First-principles data

yttrium tungsten oxide (Y6WO12) (R-3, rhombohedral) by an optimally tuned hybrid (PBE-based) -> tuned share of exact exchange at short range 22.7 %, spread of the Wannier function that it's tuned on 2.96 Å²
Sr3Si2As4 (C2/c, monoclinic) by an optimally tuned hybrid (PBE-based) -> tuned share of exact exchange at short range 29.1 %, spread of the Wannier function that it's tuned on 3.52 Å²
CuTaS3 (Pnma) by an optimally tuned hybrid (PBE-based) -> tuned share of exact exchange at short range 23.5 %, spread of the Wannier function that it's tuned on 2.39 Å²
1T-hafnium diselenide by an optimally tuned hybrid (PBE-based) -> tuned share of exact exchange at short range 30.5 %, spread of the Wannier function that it's tuned on 2.66 Å²
hexagonal elpasolite AlNaCs2F6 (R-3m, rhombohedral) by an optimally tuned hybrid (PBE-based) -> tuned share of exact exchange at short range 45.3 %, spread of the Wannier function that it's tuned on 0.58 Å²
silver zinc indium sulfide (AgZn3InS5) (P1, triclinic) by an optimally tuned hybrid (PBE-based) -> tuned share of exact exchange at short range 30.1 %, spread of the Wannier function that it's tuned on 2.09 Å²
strontium hafnium oxide (Sr3Hf2O7) (Ccce, orthorhombic) by an optimally tuned hybrid (PBE-based) -> tuned share of exact exchange at short range 26.7 %, spread of the Wannier function that it's tuned on 1.27 Å²
KSb2Se4 (P-1, triclinic) by an optimally tuned hybrid (PBE-based) -> tuned share of exact exchange at short range 27.7 %, spread of the Wannier function that it's tuned on 2.46 Å²